formula	case	theory	remark	energy relative to 0.875 perovskite BaTiO3 + 0.125 rutile TiO2 [meV per formula unit]
perovskite BaTiO3 with 1 V_Ba + 1 V_O per 8 f.u.	lowest-energy configuration found, zero stress	GGA-PBEsol	not checked against measurements	330.3